Simulation summary

We ran SevenNet-l3i5 (machine-learned potential) on the (100) surface of SrNi2Ga2 (P4/nmm) (6.3 Å film) and found that its surface formation energy is 0.69 J m⁻².

We ran GGA-PBEsol on Ru2IrCo3 (Amm2) and found that its density of states N(E) averaged over approximately EF ± 0.4 eV is 1.327 states/eV per atom, its spin polarisation near the Fermi level is 4.31 % and its largest local magnetic moment (spin contribution) is 0.525 μB.